Si, complex formed by a N substitutional and the O interstitial (N_Si–O_i), net spin 1 μB at charge 0 and 0 μB at charge -1 by HSE06 hybrid DFT (remark: such barriers missed their lab check, and real ones can be far lower) -> classical capture barrier from the configuration-coordinate curves (electron capture at charge 0) 0.00 eV, Marcus capture barrier (electron capture at charge 0) 0.01 eV, Marcus capture barrier (hole capture at charge -1) 0.52 eV
rutile TiO2 in P42/mnm, Ta on Ti's site, net spin 0 μB at charge +1 and 1 μB at charge 0 by HISS (remark: the carrier changes its orbital on the way; depends on the cell's size; the host also self-traps holes; such barriers missed their lab check, and real ones can be far lower) -> classical capture barrier from the configuration-coordinate curves (hole capture at charge 0) 1.31 eV, Marcus capture barrier (hole capture at charge 0) 1.40 eV
hexagonal La2O3, Sb substituting for La (Sb_La), net spin 0 μB at charge 0 and 1 μB at charge -1 by r2SCAN meta-GGA (remark: one charge is never the lowest (negative U); the host also self-traps holes; such barriers missed their lab check, and real ones can be far lower) -> classical capture barrier from the configuration-coordinate curves (hole capture at charge -1) 0.99 eV
AlN, complex formed by O substituting for N and the H interstitial (O_N–H_i), net spin 1 μB at charge +1 and 0 μB at charge 0 by r2SCAN meta-GGA (remark: one charge is never the lowest (negative U); such barriers missed their lab check, and real ones can be far lower) -> classical capture barrier from the configuration-coordinate curves (electron capture at charge +1) 0.98 eV, Marcus capture barrier (electron capture at charge +1) 1.44 eV, classical capture barrier from the configuration-coordinate curves (hole capture at charge 0) 0.00 eV, Marcus capture barrier (hole capture at charge 0) 0.02 eV
m-ZrO2, Cl substituting for O (Cl_O), on the O site with 3 Zr neighbours at a mean 2.09 Å, net spin 1 μB at charge 0 and 0 μB at charge -1 by DD-r²SCAN (remark: a lower electronic state was found; such barriers missed their lab check, and real ones can be far lower) -> classical capture barrier from the configuration-coordinate curves (electron capture at charge 0) 0.01 eV, Marcus capture barrier (electron capture at charge 0) 0.02 eV
BN in F-43m, Ni substituting for B (Ni_B), net spin 2 μB at charge -1 and 1 μB at charge -2 by HISS (remark: such barriers missed their lab check, and real ones can be far lower) -> classical capture barrier from the configuration-coordinate curves (electron capture at charge -1) 0.18 eV, Marcus capture barrier (electron capture at charge -1) 0.16 eV
wurtzite BeO in P63mc, F on O's site, net spin 1 μB at charge -2 and 0 μB at charge -3, in a metastable form at charge -2 by r2SCAN meta-GGA (remark: it has rearranged away from the named sites; one charge is never the lowest (negative U); one vibration describes it poorly; such barriers missed their lab check, and real ones can be far lower) -> classical capture barrier from the configuration-coordinate curves (electron capture at charge -2) 0.31 eV, Marcus capture barrier (electron capture at charge -2) 0.15 eV
C in Fd-3m, Zn on C's site, net spin 3 μB at charge +1 and 2 μB at charge 0 by r2SCAN meta-GGA (remark: the spin is unsure; the carrier changes its orbital on the way; from an extrapolated curve; such barriers missed their lab check, and real ones can be far lower) -> classical capture barrier from the configuration-coordinate curves (hole capture at charge 0) 0.22 eV
zinc blende Si0.5Ge0.5, Cu substituting for Si (Cu_Si), an ordered alloy, net spin 1 μB at charge -2 and 0 μB at charge -3 by DD-r²SCAN (remark: such barriers missed their lab check, and real ones can be far lower) -> classical capture barrier from the configuration-coordinate curves (electron capture at charge -2) 0.00 eV, Marcus capture barrier (electron capture at charge -2) 0.00 eV, Marcus capture barrier (hole capture at charge -3) 2.07 eV
monoclinic HfO2 in P21/c, Ba on Hf's site next to Ta on Hf's site, net spin 0 μB at charge -1 and 1 μB at charge -2 by HSE06 hybrid DFT (remark: such barriers missed their lab check, and real ones can be far lower) -> classical capture barrier from the configuration-coordinate curves (electron capture at charge -1) 0.01 eV, Marcus capture barrier (electron capture at charge -1) 0.01 eV
CdTe, Os substituting for Cd (Os_Cd), net spin 1 μB at charge +1 and 2 μB at charge 0 by HISS (remark: the spin is unsure; from an extrapolated curve; such barriers missed their lab check, and real ones can be far lower) -> classical capture barrier from the configuration-coordinate curves (electron capture at charge +1) 0.42 eV, classical capture barrier from the configuration-coordinate curves (hole capture at charge 0) 0.40 eV
α-quartz SiO2 in P3221, B on Si's site next to Ge on Si's site, net spin 1 μB at charge -2 and 0 μB at charge -3, in a metastable form at charge -2 by r2SCAN meta-GGA (remark: it has rearranged away from the named sites; one charge is never the lowest (negative U); the pair isn't bound at some charges; an unsure charge correction; such barriers missed their lab check, and real ones can be far lower) -> classical capture barrier from the configuration-coordinate curves (electron capture at charge -2) 0.12 eV, Marcus capture barrier (electron capture at charge -2) 0.17 eV, Marcus capture barrier (hole capture at charge -3) 1.70 eV
MgO, Pb substituting for Mg (Pb_Mg), net spin 0 μB at charge +2 and 1 μB at charge +1 by HISS (remark: such barriers missed their lab check, and real ones can be far lower) -> classical capture barrier from the configuration-coordinate curves (electron capture at charge +2) 0.97 eV, Marcus capture barrier (electron capture at charge +2) 0.98 eV, classical capture barrier from the configuration-coordinate curves (hole capture at charge +1) 0.90 eV, Marcus capture barrier (hole capture at charge +1) 0.68 eV
InGaZnO4 in P2/m, vacancy of In next to interstitial H, with its cations ordered, on the In site with 6 O neighbours at a mean 2.19 Å, net spin 1 μB at charge +1 and 0 μB at charge 0 by DD-r²SCAN (remark: one charge is never the lowest (negative U); from an extrapolated curve; such barriers missed their lab check, and real ones can be far lower) -> classical capture barrier from the configuration-coordinate curves (hole capture at charge 0) 0.05 eV
GaP, Pd substituting for Ga (Pd_Ga), net spin 3 μB at charge 0 and 2 μB at charge -1 by r2SCAN meta-GGA (remark: the spin is unsure; from an extrapolated curve; such barriers missed their lab check, and real ones can be far lower) -> classical capture barrier from the configuration-coordinate curves (electron capture at charge 0) 2.09 eV, classical capture barrier from the configuration-coordinate curves (hole capture at charge -1) 0.35 eV
GaN, complex formed by Si substituting for Ga and a Ga vacancy defect (Si_Ga–Vac_Ga), net spin 2 μB at charge 0 and 1 μB at charge -1 by HISS (remark: the spin is unsure; from an extrapolated curve; such barriers missed their lab check, and real ones can be far lower) -> classical capture barrier from the configuration-coordinate curves (electron capture at charge 0) 0.63 eV, classical capture barrier from the configuration-coordinate curves (hole capture at charge -1) 0.60 eV
3C-SiC in F-43m, Mg substituting for Si (Mg_Si), net spin 1 μB at charge -1 and 0 μB at charge -2 by DD-r²SCAN (remark: from an extrapolated curve; such barriers missed their lab check, and real ones can be far lower) -> classical capture barrier from the configuration-coordinate curves (hole capture at charge -2) 0.88 eV
ordered Hf0.5Zr0.5O2 in Pc, La substituting for Hf (La_Hf), net spin 2 μB at charge +1 and 1 μB at charge 0 by r2SCAN meta-GGA (remark: the same atoms are lower as another defect; the host also self-traps holes; from an extrapolated curve; such barriers missed their lab check, and real ones can be far lower) -> classical capture barrier from the configuration-coordinate curves (hole capture at charge 0) 0.17 eV, Marcus capture barrier (hole capture at charge 0) 0.18 eV
ZnTe, Cu substituting for Zn (Cu_Zn), net spin 1 μB at charge 0 and 0 μB at charge -1 by HISS (remark: from an extrapolated curve; such barriers missed their lab check, and real ones can be far lower) -> classical capture barrier from the configuration-coordinate curves (hole capture at charge -1) 0.04 eV, Marcus capture barrier (hole capture at charge -1) 0.03 eV
bixbyite In2O3, Zn substituting for In (Zn_In), on the In site with 6 O neighbours at a mean 2.19 Å, net spin 1 μB at charge 0 and 0 μB at charge -1, in a metastable form at charge 0 by HISS (remark: the same atoms are lower as another defect; the carrier changes its orbital on the way; such barriers missed their lab check, and real ones can be far lower) -> classical capture barrier from the configuration-coordinate curves (electron capture at charge 0) 0.10 eV, Marcus capture barrier (electron capture at charge 0) 0.24 eV
tetragonal SrTiO3 in I4/mcm, Ir substituting for Ti (Ir_Ti), net spin 3 μB at charge +2 and 2 μB at charge +1 by HSE06 hybrid DFT (remark: the carrier changes its orbital on the way; depends on the cell's size; may include a distortion of the host itself; from an extrapolated curve; such barriers missed their lab check, and real ones can be far lower) -> classical capture barrier from the configuration-coordinate curves (electron capture at charge +2) 0.40 eV
zircon (ZrSiO4), Al substituting for Si (Al_Si), net spin 1 μB at charge 0 and 0 μB at charge -1 by HSE06 hybrid DFT (remark: the same atoms are lower as another defect; the carrier changes its orbital on the way; from an extrapolated curve; such barriers missed their lab check, and real ones can be far lower) -> classical capture barrier from the configuration-coordinate curves (hole capture at charge -1) 0.05 eV, Marcus capture barrier (hole capture at charge -1) 0.07 eV
β-Ga2O3, Au substituting for Ga (Au_Ga), on the Ga site with 6 O neighbours at a mean 2.00 Å, net spin 0 μB at charge 0 and 1 μB at charge -1 by DD-r²SCAN (remark: such barriers missed their lab check, and real ones can be far lower) -> classical capture barrier from the configuration-coordinate curves (electron capture at charge 0) 0.02 eV, Marcus capture barrier (electron capture at charge 0) 0.02 eV
rutile GeO2 in P42/mnm, Mo substituting for Ge (Mo_Ge), net spin 2 μB at charge 0 and 3 μB at charge -1 by HSE06 hybrid DFT (remark: such barriers missed their lab check, and real ones can be far lower) -> classical capture barrier from the configuration-coordinate curves (electron capture at charge 0) 0.18 eV, Marcus capture barrier (electron capture at charge 0) 0.18 eV, classical capture barrier from the configuration-coordinate curves (hole capture at charge -1) 2.42 eV, Marcus capture barrier (hole capture at charge -1) 2.31 eV
cubic BAs, Ti substituting for B (Ti_B), net spin 1 μB at charge 0 and 2 μB at charge -1 by HSE06 hybrid DFT (remark: such barriers missed their lab check, and real ones can be far lower) -> classical capture barrier from the configuration-coordinate curves (electron capture at charge 0) 1.55 eV, Marcus capture barrier (electron capture at charge 0) 1.58 eV
Ge, complex formed by a N substitutional and a Sn substitutional (N_Ge–Sn_Ge), net spin 1 μB at charge 0 and 0 μB at charge -1 by HSE06 hybrid DFT (remark: one vibration describes it poorly; from an extrapolated curve; such barriers missed their lab check, and real ones can be far lower) -> classical capture barrier from the configuration-coordinate curves (hole capture at charge -1) 0.00 eV
GaAs, complex formed by S substituting for As and the H interstitial (S_As–H_i), net spin 0 μB at charge +2 and 1 μB at charge +1, in a metastable form at charge +1 by r2SCAN meta-GGA (remark: one charge is never the lowest (negative U); the pair isn't bound at some charges; such barriers missed their lab check, and real ones can be far lower) -> classical capture barrier from the configuration-coordinate curves (hole capture at charge +1) 0.08 eV
Si2N2O in Cmc21, F on O's site, net spin 1 μB at charge 0 and 0 μB at charge -1, in a metastable form at charge 0 by r2SCAN meta-GGA (remark: one charge is never the lowest (negative U); it has rearranged away from the named sites; one vibration describes it poorly; from an extrapolated curve; such barriers missed their lab check, and real ones can be far lower) -> classical capture barrier from the configuration-coordinate curves (hole capture at charge -1) 0.10 eV
α-Al2O3, Mg substituting for Al (Mg_Al), net spin 1 μB at charge 0 and 0 μB at charge -1 by HSE06 hybrid DFT (remark: from an extrapolated curve; such barriers missed their lab check, and real ones can be far lower) -> classical capture barrier from the configuration-coordinate curves (hole capture at charge -1) 0.06 eV, Marcus capture barrier (hole capture at charge -1) 0.08 eV
β-Si3N4 in P63/m, Al on Si's site next to C on Si's site, net spin 1 μB at charge 0 and 0 μB at charge -1, in a metastable form at charge 0 by HSE06 hybrid DFT (remark: from an extrapolated curve; such barriers missed their lab check, and real ones can be far lower) -> classical capture barrier from the configuration-coordinate curves (hole capture at charge -1) 0.00 eV, Marcus capture barrier (hole capture at charge -1) 0.00 eV
CaF2 in Fm-3m, F vacancy defect (Vac_F), net spin 1 μB at charge 0 and 0 μB at charge -1 by HSE06 hybrid DFT (remark: such barriers missed their lab check, and real ones can be far lower) -> classical capture barrier from the configuration-coordinate curves (electron capture at charge 0) 0.02 eV, Marcus capture barrier (electron capture at charge 0) 0.02 eV
cubic Y2O3 in Ia-3, Bi on Y's site, on the Y site with 6 O neighbours at a mean 2.28 Å, net spin 0 μB at charge 0 and 1 μB at charge -1 by HSE06 hybrid DFT (remark: one charge is never the lowest (negative U); such barriers missed their lab check, and real ones can be far lower) -> classical capture barrier from the configuration-coordinate curves (electron capture at charge 0) 0.01 eV, Marcus capture barrier (electron capture at charge 0) 0.02 eV